Calculated properties

Formula	Space group	System	Theory	Remark	Result
Co4NiPd3	R-3m	-	PBEsol+DMFT	-	largest lasting moment of a d shell in the paramagnet 1.646 μB; largest instantaneous moment of a d shell 1.904 μB; mass enhancement of the quasiparticles 4.923
AgLaPd4	No. 216	-	PBEsol+DMFT	-	largest lasting moment of a d shell in the paramagnet 0.046 μB; largest instantaneous moment of a d shell 0.697 μB; mass enhancement of the quasiparticles 1.051
CGaMo2	No. 187	-	PBEsol+DMFT	-	largest lasting moment of a d shell in the paramagnet 0.116 μB; largest instantaneous moment of a d shell 1.752 μB; mass enhancement of the quasiparticles 1.130
Co2Nb	No. 194	-1% uniaxial strain along [0001]	PBEsol+DMFT	-	largest lasting moment of a d shell in the paramagnet 0.338 μB; largest instantaneous moment of a d shell 1.753 μB; mass enhancement of the quasiparticles 1.420
AlCrF6	No. 123	P4/mmm order with 67% unlike pairs	PBEsol+DMFT	-	largest lasting moment of a d shell in the paramagnet 2.933 μB; largest instantaneous moment of a d shell 3.016 μB
IrPd8	I4/mmm	on the lattice of IrFe8	PBEsol+DMFT	-	largest lasting moment of a d shell in the paramagnet 0.052 μB; largest instantaneous moment of a d shell 0.735 μB; mass enhancement of the quasiparticles 1.067
MnPd4Ag	P-1	-	PBEsol+DMFT	-	largest lasting moment of a d shell in the paramagnet 4.080 μB; largest instantaneous moment of a d shell 4.157 μB
cubic NbO3Sr	-	at 5 GPa	PBEsol+DMFT	-	largest lasting moment of a d shell in the paramagnet 0.159 μB; largest instantaneous moment of a d shell 1.491 μB; mass enhancement of the quasiparticles 1.200
Al5GaMn2	No. 55	-	PBEsol+DMFT	not the ground state	largest lasting moment of a d shell in the paramagnet 2.062 μB; largest instantaneous moment of a d shell 2.605 μB
H2Mn	No. 139	at 15 GPa	PBEsol+DMFT	not the ground state	largest lasting moment of a d shell in the paramagnet 0.996 μB; largest instantaneous moment of a d shell 2.102 μB; mass enhancement of the quasiparticles 2.257
MnFePt6Ni	Fmm2	-	PBEsol+DMFT	-	largest lasting moment of a d shell in the paramagnet 3.698 μB; largest instantaneous moment of a d shell 3.846 μB
HfSiV	No. 189	-	PBEsol+DMFT	-	largest lasting moment of a d shell in the paramagnet 0.798 μB; largest instantaneous moment of a d shell 2.034 μB; mass enhancement of the quasiparticles 1.660